Task: estimate the transition-state theory on HSE06-D3(BJ)//r2SCAN+rVV10 result for the reaction O-H* + SiH3(NiPr2) → O-SiH3* + HNiPr2 (SiH3(NiPr2) = (diisopropylamino)silane) on amorphous SiO2 with 4.1 OH/nm² (A = 1.45 nm², P = 10 Pa) (remark: r2SCAN+rVV10 missed its lab check on sticking probabilities; one patch of a glass that a learned potential made; the reference surface relaxed to a lower form; the slab has a lower form).
Answer: log10 of the net rate per site in s⁻¹ at 150 °C, ignoring competing reactions 4.3, log10 of the net rate per site in s⁻¹ at 250 °C, ignoring competing reactions 4.1, log10 of the net rate per site in s⁻¹ at 350 °C, ignoring competing reactions 3.4 and log10 of the net rate per site in s⁻¹ at 450 °C, ignoring competing reactions 2.6

Task: estimate the transition-state theory on optB88-vdW//r2SCAN+rVV10 result for the reaction [C4H12NSi]H* + MoCl5 → [C4H12NSi]MoCl4* + HCl at a full inhibitor layer of bis(dimethylamino)dimethylsilane (bound by SiMe2(NMe2)2 + 2 H* → SiC4H13N* + C2H7N; 2.0 per nm²), less one molecule per cell, on amorphous WO3, OH coverage 4.1 nm⁻² (native WOx model) (A = 1.46 nm², P = 10 Pa) (remark: not checked against measurements; from a constrained structure, not a true saddle; one patch of a glass that a learned potential made; with estimated vibrations).
Answer: log10 of the net rate per site in s⁻¹ at 250 °C, ignoring competing reactions -21.1, log10 of the net rate per site in s⁻¹ at 400 °C, ignoring competing reactions -13.7 and log10 of the net rate per site in s⁻¹ at 550 °C, ignoring competing reactions -10.9

Task: estimate the transition-state theory on rev-vdW-DF2//r2SCAN+rVV10 result for the reaction [C5H14NSi]* + Hf(NMe2)4 → NMe2* + [C5H14NSi]Hf(NMe2)3* (Hf(NMe2)4 = tetrakis(dimethylamido)hafnium) at a full inhibitor layer of (dimethylamino)trimethylsilane (bound by SiMe3(NMe2) → SiC5H14N* + ½ H2; 2.0 per nm²) on Mo(110) (clean surface) (A = 1.54 nm², P = 10 Pa) (remark: not checked against measurements; with estimated vibrations).
Answer: log10 of the net rate per site in s⁻¹ at 150 °C, ignoring competing reactions -29.5, log10 of the net rate per site in s⁻¹ at 250 °C, ignoring competing reactions -25.1 and log10 of the net rate per site in s⁻¹ at 350 °C, ignoring competing reactions -22.0

Task: estimate the transition-state theory on ωB97M-V//r2SCAN+rVV10 result for the reaction SiMe3(NMe2) → SiMe3* + NMe2* (with further changes of bonds; SiMe3(NMe2) = (dimethylamino)trimethylsilane) on amorphous HfO2 with 6.7 OH/nm² (A = 1.19 nm², P = 10 Pa) (remark: r2SCAN+rVV10 missed its lab check on sticking probabilities; one patch of a glass that a learned potential made; other bonds change too; the product can fall back, so it assumes a further step that takes 1 s; with estimated vibrations).
Answer: log10 of the net rate per site in s⁻¹ at 150 °C, ignoring competing reactions -6.8, log10 of the net rate per site in s⁻¹ at 250 °C, ignoring competing reactions -6.1, log10 of the net rate per site in s⁻¹ at 350 °C, ignoring competing reactions -5.8 and log10 of the net rate per site in s⁻¹ at 450 °C, ignoring competing reactions -6.9

Task: estimate the transition-state theory on rev-vdW-DF2//r2SCAN+rVV10 result for the reaction Ru(tmm)(CO)3 → Ru(tmm)(CO)2* + CO (Ru(tmm)(CO)3 = tricarbonyl(trimethylenemethane)ruthenium) at a full inhibitor layer of ethanol (bound by EtOH + OH* → C2H5O* + H2O; 4.1 per nm²), less one molecule per cell, on amorphous TiO2 with 4.1 OH per nm² (1.46 nm² cell, gas at 10 Pa) (remark: not checked against measurements; an unconfirmed saddle; one patch of a glass that a learned potential made; with estimated vibrations).
Answer: log10 of the net rate per site in s⁻¹ at 150 °C, ignoring competing reactions -16.0, log10 of the net rate per site in s⁻¹ at 250 °C, ignoring competing reactions -13.2 and log10 of the net rate per site in s⁻¹ at 350 °C, ignoring competing reactions -11.2

Task: estimate the transition-state theory on ωB97M-V//r2SCAN+rVV10 result for the reaction Si-H* + SiMe3(NMe2) → Si-NMe2* + SiHMe3 (SiMe3(NMe2) = (dimethylamino)trimethylsilane) on Si(100) (2×1) reconstructed surface with every dimer atom capped by one H (A = 1.18 nm², P = 10 Pa) (remark: r2SCAN+rVV10 missed its lab check on sticking probabilities; with estimated vibrations).
Answer: log10 of the net rate per site in s⁻¹ at 150 °C, ignoring competing reactions -14.7, log10 of the net rate per site in s⁻¹ at 250 °C, ignoring competing reactions -12.5, log10 of the net rate per site in s⁻¹ at 350 °C, ignoring competing reactions -10.9 and log10 of the net rate per site in s⁻¹ at 450 °C, ignoring competing reactions -9.8

Task: estimate the transition-state theory on optB88-vdW//r2SCAN+rVV10 result for the reaction [C2H5S]* + MoCl5 → Cl* + [C2H5S]MoCl4 at a full inhibitor layer of ethanethiol (bound by EtSH + OH* → C2H5S* + H2O; 4.5 per nm²), less one molecule per cell, on amorphous Al2O3 with 7.2 OH/nm² (A = 1.11 nm², P = 10 Pa) (remark: not checked against measurements; from a constrained structure, not a true saddle; one patch of a glass that a learned potential made; the slab has a lower form; with estimated vibrations).
Answer: log10 of the net rate per site in s⁻¹ at 250 °C, ignoring competing reactions 3.9, log10 of the net rate per site in s⁻¹ at 400 °C, ignoring competing reactions 3.3 and log10 of the net rate per site in s⁻¹ at 550 °C, ignoring competing reactions 2.5

Q: What does transition-state theory on optB88-vdW//r2SCAN+rVV10 give for the reaction [C5H6O2]H* + RuCp2 → [C5H6O2]Ru(C5H5)* + CpH (RuCp2 = bis(cyclopentadienyl)ruthenium) at a full inhibitor layer of acetylacetone (enol) (bound by Hacac → C5H7O2* + ½ H2; 2.5 per nm²) on bare Ru(0001) (1.57 nm² cell, gas at 10 Pa) (remark: not checked against measurements; the product can fall back, so it assumes a further step that takes 1 s; with estimated vibrations)?
A: The log10 of the net rate per site in s⁻¹ at 150 °C, ignoring competing reactions is -20.3, the log10 of the net rate per site in s⁻¹ at 250 °C, ignoring competing reactions is -16.2 and the log10 of the net rate per site in s⁻¹ at 350 °C, ignoring competing reactions is -13.1.